Computed values

TaMo in Pm-3m / PBE / Poisson's ratio (Hill average): 0.344 / longitudinal speed of sound in a polycrystal: 4.965 km/s / transverse speed of sound in a polycrystal: 2.420 km/s / elastic Debye temperature: 315.6 K